Computed values

[MS1] YbMnSb₂ (P4/nmm), Cd dopant on a Sb site (8-fold site), 1 in 16 (remark: doubtful; 4f moments left out): net spin moment of the cell = 0.464 μB, largest spin moment on one atom = 4.042 μB
[r²SCAN+rVV10] BaZrO₃ (barium zirconate) (I4/mcm), Co dopant on a Zr site, 1 in 6 (remark: doubtful: the moment doesn't fit the electron count, so bands are partly filled on this k-mesh): net spin moment of the cell = 4.875 μB, largest spin moment on one atom = 3.222 μB